Mg3 N4 Sr1 Ti1 in I41/a, no. 88 by r2SCAN → electron DOS mass mde 1.1 m_0, conduction-band effective DOS at 300 K 2.8e+19 cm^-3, CB1–CB2 separation 0.04 eV, effective mass of holes 2.5 m_0, valence-band density-of-states effective mass 5.3 m_0, effective density of states for holes at T = 300 K 3e+20 cm^-3
Cs2 Pa1 Se3 in Cmcm, no. 63 by r2SCAN+rVV10 → electron DOS mass mde 11 m_0, conduction-band effective DOS at 300 K 9.4e+20 cm^-3, CB1–CB2 separation within the CBM spin channel 0.00 eV, exchange splitting between the conduction band minima of the two spin channels 0.40 eV, effective mass of holes 30 m_0, valence-band density-of-states effective mass 12 m_0
ordered Rb2Te0.5Se0.5 in P4/mmm, no. 123 by r2SCAN+rVV10 → electron DOS mass mde 0.33 m_0, conduction-band effective DOS at 300 K 4.7e+18 cm^-3, CB1–CB2 separation 0.87 eV, effective mass of holes 7.4 m_0, valence-band density-of-states effective mass 11 m_0, effective density of states for holes at T = 300 K 9e+20 cm^-3
Bi1 Ca1 Cs1 in P4/nmm, no. 129 by r2SCAN+rVV10 → electron DOS mass mde 0.19 m_0, conduction-band effective DOS at 300 K 2.1e+18 cm^-3, CB1–CB2 separation 0.35 eV, effective mass of holes 3.0 m_0, valence-band density-of-states effective mass 7.8 m_0, effective density of states for holes at T = 300 K 5.4e+20 cm^-3
C12H26Cl2N2O4Pd in P-1, no. 2 by r2SCAN+rVV10 → electron DOS mass mde 10 m_0, conduction-band effective DOS at 300 K 8e+20 cm^-3, CB1–CB2 separation 2.88 eV, effective mass of holes 37 m_0, valence-band density-of-states effective mass 13 m_0, effective density of states for holes at T = 300 K 1.2e+21 cm^-3
Ag1 Br4 Cs1 Mn1 in P21/m, no. 11 by r2SCAN+U+rVV10 → electron DOS mass mde 0.38 m_0, conduction-band effective DOS at 300 K 5.9e+18 cm^-3, CB1–CB2 separation within the CBM spin channel 0.42 eV, effective mass of holes 1.7 m_0, valence-band density-of-states effective mass 6.0 m_0, effective density of states for holes at T = 300 K 3.7e+20 cm^-3
Cs1 O12 Te2 V3 in P63, no. 173 by r2SCAN → electron DOS mass mde 25 m_0, conduction-band effective DOS at 300 K 3.1e+21 cm^-3, CB1–CB2 separation 0.00 eV, effective mass of holes 5.5 m_0, valence-band density-of-states effective mass 16 m_0, effective density of states for holes at T = 300 K 1.6e+21 cm^-3
Ga4 Mg1 Mn1 Se8 in P-4, no. 81 by r2SCAN+rVV10 → electron DOS mass mde 0.36 m_0, conduction-band effective DOS at 300 K 5.4e+18 cm^-3, CB1–CB2 separation within the CBM spin channel 0.17 eV, effective mass of holes 2.8 m_0, valence-band density-of-states effective mass 4.7 m_0, effective density of states for holes at T = 300 K 2.6e+20 cm^-3
Ca2 Cl9 Cu1 Rb3 in C2/m, no. 12 by r2SCAN+rVV10 → electron DOS mass mde 2.8 m_0, conduction-band effective DOS at 300 K 1.2e+20 cm^-3, CB1–CB2 separation within the CBM spin channel 4.36 eV, exchange splitting between the conduction band minima of the two spin channels 4.40 eV, effective mass of holes 7.3 m_0, valence-band density-of-states effective mass 4.9 m_0
C4H10CuN12 in P21/c, no. 14 by r2SCAN+rVV10 → electron DOS mass mde 11 m_0, conduction-band effective DOS at 300 K 9.1e+20 cm^-3, CB1–CB2 separation within the CBM spin channel 0.00 eV, exchange splitting between the conduction band minima of the two spin channels 2.24 eV, effective mass of holes 6.7 m_0, valence-band density-of-states effective mass 5.0 m_0
Gd1 Te6 Tl9 in I4/m, no. 87 by r2SCAN+rVV10 → electron DOS mass mde 0.35 m_0, conduction-band effective DOS at 300 K 5.3e+18 cm^-3, CB1–CB2 separation within the CBM spin channel 0.46 eV, exchange splitting between the conduction band minima of the two spin channels 0.00 eV, effective mass of holes 0.37 m_0, valence-band density-of-states effective mass 0.30 m_0
CuCmOS in P4/nmm, no. 129 by r2SCAN → electron DOS mass mde 0.30 m_0, conduction-band effective DOS at 300 K 4.2e+18 cm^-3, CB1–CB2 separation within the CBM spin channel 0.47 eV, effective mass of holes 1.4 m_0, valence-band density-of-states effective mass 2.8 m_0, effective density of states for holes at T = 300 K 1.2e+20 cm^-3